| crystal | space group | case | method | remark | theoretical smallest valence-to-conduction band gap at the same k-point [eV] |
|---|---|---|---|---|---|
| C14H14N4O4 | P-1 | at 1 GPa | HSE06+D3(BJ) | doubtful: the cell isn't fully relaxed | 3.172 |